First-principles data

* methylated amorphous SiO$_2$ with 2.8 Si-CH$_3$/nm² and 1.4 OH/nm² (model of SiOCH), RuO4 adsorbed on a full inhibitor layer of HCOOH (bound by HCOOH + OH* → CHO2* + H2O; 1.4 per nm²), less one molecule per cell,, in-plane cell area 1.45 nm²: transition-state theory on rev-vdW-DF2//r2SCAN+rVV10 (remark: not checked against measurements; one patch of a glass that a learned potential made; the slab may have a lower form; with estimated vibrations) k$_B$ T² d ln k$_{des}$/dT for molecular desorption at 250 °C 0.32 eV, decadic logarithm of the molecular desorption rate constant in s⁻¹ at 150 °C 11.6, decadic logarithm of the molecular desorption rate constant in s⁻¹ at 250 °C 12.4, decadic logarithm of the molecular desorption rate constant in s⁻¹ at 350 °C 12.8
* a-Si$_3$N$_4$ with an areal density of 4.3 per nm² for NH$_2$ and 4.3 per nm² for NH, (cyclopentadienyl)tris(dimethylamido)hafnium adsorbed on a full inhibitor layer of 1,2,4-triazole (bound by triazole + NH2* → C2H2N3* + NH3; 3.4 per nm²), less one molecule per cell,, in-plane cell area 1.16 nm²: transition-state theory on ωB97M-V//r2SCAN+rVV10 (remark: not checked against measurements; one patch of a glass that a learned potential made; the slab has a lower form; with estimated vibrations) k$_B$ T² d ln k$_{des}$/dT for molecular desorption at 250 °C 1.20 eV, decadic logarithm of the molecular desorption rate constant in s⁻¹ at 150 °C 4.8, decadic logarithm of the molecular desorption rate constant in s⁻¹ at 250 °C 7.6, decadic logarithm of the molecular desorption rate constant in s⁻¹ at 350 °C 9.4
* amorphous HfO$_2$ with 6.7×10¹⁴ OH/cm², tricarbonyl(trimethylenemethane)ruthenium adsorbed on a full inhibitor layer of 3-hexyne (bound by hexyne + H* → C6H11*; 2.5 per nm²), less one molecule per cell,, in-plane cell area 1.19 nm²: transition-state theory on r2SCAN+rVV10 (remark: not checked against measurements; one patch of a glass that a learned potential made; with estimated vibrations) k$_B$ T² d ln k$_{des}$/dT for molecular desorption at 250 °C 0.67 eV, log10 of the frequency factor for molecular desorption in s⁻¹ at 250 °C 17.6, decadic logarithm of the molecular desorption rate constant in s⁻¹ at 150 °C 9.5, decadic logarithm of the molecular desorption rate constant in s⁻¹ at 250 °C 11.1, decadic logarithm of the molecular desorption rate constant in s⁻¹ at 350 °C 12.1
* clean (110) surface of tungsten, (cyclopentadienyl)tris(dimethylamido)hafnium adsorbed on a full inhibitor layer of iodoethane (bound by EtI → C2H4* + I* + ½ H2; 2.7 per nm²), in-plane cell area 1.48 nm²: transition-state theory on r2SCAN+rVV10 (remark: not checked against measurements; with estimated vibrations) k$_B$ T² d ln k$_{des}$/dT for molecular desorption at 250 °C 0.66 eV, log10 of the frequency factor for molecular desorption in s⁻¹ at 250 °C 19.1, decadic logarithm of the molecular desorption rate constant in s⁻¹ at 150 °C 11.3, decadic logarithm of the molecular desorption rate constant in s⁻¹ at 250 °C 12.8
* clean (111) surface of copper, (cyclopentadienyl)tris(dimethylamido)hafnium adsorbed on a full inhibitor layer of ethanethiol (bound by EtSH → C2H5S* + ½ H2; 6.1 per nm²), less one molecule per cell,, in-plane cell area 1.48 nm²: transition-state theory on r2SCAN+rVV10 (remark: not checked against measurements; with estimated vibrations) k$_B$ T² d ln k$_{des}$/dT for molecular desorption at 250 °C 0.67 eV, log10 of the frequency factor for molecular desorption in s⁻¹ at 250 °C 19.1, decadic logarithm of the molecular desorption rate constant in s⁻¹ at 150 °C 11.1, decadic logarithm of the molecular desorption rate constant in s⁻¹ at 250 °C 12.7
* clean (0001) surface of ruthenium, HfCl4 adsorbed on a full inhibitor layer of butanal (bound by butanal → C4H7O* + ½ H2; 3.8 per nm²), less one molecule per cell,, in-plane cell area 1.57 nm²: transition-state theory on rev-vdW-DF2//r2SCAN+rVV10 (remark: not checked against measurements; the inhibitors move aside, over an unknown barrier; with estimated vibrations) k$_B$ T² d ln k$_{des}$/dT for molecular desorption at 250 °C 2.05 eV, decadic logarithm of the molecular desorption rate constant in s⁻¹ at 150 °C -6.8, decadic logarithm of the molecular desorption rate constant in s⁻¹ at 250 °C -2.1, decadic logarithm of the molecular desorption rate constant in s⁻¹ at 350 °C 1.0
* bare TiN(100), methanethiol adsorbed, 1.16 nm² cell: transition-state theory on optB88-vdW//r2SCAN+rVV10 (remark: not checked against measurements) k$_B$ T² d ln k$_{des}$/dT for molecular desorption at 250 °C 0.68 eV, decadic logarithm of the molecular desorption rate constant in s⁻¹ at 150 °C 8.0, decadic logarithm of the molecular desorption rate constant in s⁻¹ at 250 °C 9.6, decadic logarithm of the molecular desorption rate constant in s⁻¹ at 350 °C 10.6, decadic logarithm of the molecular desorption rate constant in s⁻¹ at 450 °C 11.3
* bare Mo(110), MoCl5 adsorbed on a full inhibitor layer of 1-octanethiol (bound by OctSH → C8H17S* + ½ H2; 5.9 per nm²), less one molecule per cell,, 1.54 nm² cell: transition-state theory on r2SCAN+rVV10 (remark: not checked against measurements; each molecule is taken to wait as the bound ion; it binds more strongly between the inhibitors; the adsorbed precursor is ionized, so this holds only at about one per cell; the reference layer relaxed to a lower form; with estimated vibrations) k$_B$ T² d ln k$_{des}$/dT for molecular desorption at 400 °C 1.42 eV, log10 of the frequency factor for molecular desorption in s⁻¹ at 400 °C 16.8, decadic logarithm of the molecular desorption rate constant in s⁻¹ at 250 °C 3.1, decadic logarithm of the molecular desorption rate constant in s⁻¹ at 400 °C 6.2, decadic logarithm of the molecular desorption rate constant in s⁻¹ at 550 °C 8.1